Simulation summary

Calculations on ScRu2Ga2 (P4/mbm, tetragonal) with r2SCAN yield an electrons per atom (filled shells, Ga 4p) of 2.2 and a band centre from the Fermi level (filled shells, Ga 4p) of -3.81 eV.
With r2SCAN, we obtain for C16H14N2O4S (P-1, triclinic) a r2SCAN gap without the coupling of 2.35 eV.
Calculations on Ca6SbAs2I3 (C2/m, monoclinic) with r²SCAN+rVV10 yield a field gradient Vzz (Sb) of 4.19 ×10²¹ V/m², a field gradient's asymmetry (Sb) of 0.03, a quadrupole coupling size (Sb) of 55.1 MHz, a highest NQR line (Sb) of 16.5 MHz, a field gradient Vzz (As) of 3.30 ×10²¹ V/m² and a field gradient's asymmetry (As) of 0.01.
With r²SCAN+rVV10, we obtain for Tl2In3Br5 (C2/m, monoclinic) a nearest neighbours (In–Br) of 3.27 Å and a nearest neighbours (Tl–Br) of 3.30 Å.